[HSE06 at r²SCAN's lattice] zinc-blende indium phosphide, beryllium-phosphorus pair (BeIn–PIn), charge 0, Cs symmetry (remark: further local modes may be missing): average Be–P bond length (3 bonds of the defect Be, 64-site supercell, single k-point) = 2.253 Å, average P–P bond length over 3 bonds to the defect P in a 64-site supercell with one k-point = 2.290 Å
[DD-PBE0 on HSE06 geometries] wurtzite aluminum nitride [P63mc, no. 186], boron-hafnium pair (BAl–HfAl), charge 0, spin 1/2, about C1 symmetry, nucleus: Al with 4 N at 1.85 to 1.90 Å, 3.26 Å from the atom with the most spin: ²⁷Al CQ = 2.48 MHz, site spin magnetisation (Voronoi-cell integration) = 0.013 electrons
[DD-PBE0 on HSE06 geometries] monoclinic zirconia [P21/c, no. 14], gallium-vacancy pair (GaZr–VO), charge +2, spin 1/2, on the O site with 3 Zr at a mean 2.09 Å, about C1 symmetry, nucleus: Zr with 6 O at 2.02 to 2.20 Å, 2.18 Å from the atom with the most spin (remark: the isotropic part lacks core polarization): ⁹¹Zr anisotropic hyperfine coupling constant b (A∥ = a + 2b) = 0.54 MHz
[rev-vdW-DF2//r²SCAN+rVV10] F adsorbed on clean Nb(110), coverage 13.0 nm⁻², 0.92 nm² cell (remark: r2SCAN+rVV10 missed its lab check on level shifts): φ = 5.13 eV, shift in work function (ΔΦ) caused by the surface modification = 0.41 eV